Q: What does PBEsol ΔSCF on r²SCAN+rVV10 geometries give for a surface Co atom (bonded to 9 Co, and to Cl of the adsorbate; level with the adsorbate-free surface's top heavy atom; one of 3 alike) beside the adsorbed product of the step SiCl4 → SiCl3* + Cl* on bare Co(0001) (coverage 1.19 per nm²) (remark: its lab check passed, but had no case like this; the product may have lower forms; about the mean of a spin-split line)?
A: The ΔE_B(Co 2p3/2) relative to the substrate line is -0.23 eV.